According to WC, RhZrAs (110) in F-43m (d$_{slab}$ = 10.7 Å) has a conduction band minimum below the vacuum level of 3.69 eV. At the r²SCAN+D4 level, the (100) surface of Cs2CaCl2I2 in I4/mmm (8.1 Å film) shows a conduction band minimum below the vacuum level of 1.10 eV. At the HISS level, Cd$_{3}$Se$_{2}$Te (010) in Imm2 (d$_{slab}$ = 13.2 Å) shows a conduction band minimum below the vacuum level of 4.06 eV. At the HISS level, GaInSb$_{2}$ (110) in Pmc2$_{1}$ (d$_{slab}$ = 11.6 Å) shows a conduction band minimum below the vacuum level of 3.80 eV. At the TASK level, a 2D sheet of AsP$_{5}$ (remark: doubtful) shows a conduction band minimum below the vacuum level of 3.84 eV. At the DFT-LDA level, Al$_{3}$GaBAs$_{5}$ (010) in Imm2 (d$_{slab}$ = 7.7 Å) shows a conduction band minimum below the vacuum level of 4.59 eV. At the BEEF-vdW level, SnPb$_{2}$S$_{2}$Se (11-20) in P-3m1 (d$_{slab}$ = 8.4 Å) shows a conduction band minimum below the vacuum level of 3.61 eV. According to optB88-vdW, SrS$_{3}$ (010) in Aea2 (d$_{slab}$ = 4.0 Å) has a conduction band minimum below the vacuum level of 3.33 eV. At the HISS level, Hg$_{3}$S$_{2}$Se (010) in Cc (d$_{slab}$ = 6.3 Å) shows a conduction band minimum below the vacuum level of 4.34 eV. At the DFT (r2SCAN) level, PdSrTe (110) in I4$_{1}$md (d$_{slab}$ = 14.1 Å) shows a conduction band minimum below the vacuum level of 3.10 eV. At the hybrid DFT (HSE06) level, the (001) surface of KNO2 in P21/c (13.4 Å film) shows a conduction band minimum below the vacuum level of 1.68 eV. At the HISS level, scheelite-type MoBaO$_{4}$ (001) in I4$_{1}$/a (d$_{slab}$ = 9.5 Å) shows a conduction band minimum below the vacuum level of 2.35 eV. According to HISS, a 2D sheet of ScLuS$_{2}$Br$_{2}$ in Pmm2 (1-layer-thick film) has a conduction band minimum below the vacuum level of 4.00 eV. According to DFT (PBEsol), ZnTe (110) (d$_{slab}$ = 17.1 Å) has a conduction band minimum below the vacuum level of 3.55 eV. Measurements on ZnTe (cubic, F-43m) find an electron affinity of 3.53 eV (298 K). At the DFT (r2SCAN) level, Ga$_{3}$InN$_{2}$As$_{2}$ (11-20) in R3m (d$_{slab}$ = 7.2 Å) (remark: doubtful: the cell isn't fully relaxed) shows a conduction band minimum below the vacuum level of 4.36 eV. At the r²SCAN+D3(BJ)-ATM level, a 2D sheet of SnTeS$_{4}$ in P2/m (1-layer-thick film) shows a conduction band minimum below the vacuum level of 5.09 eV.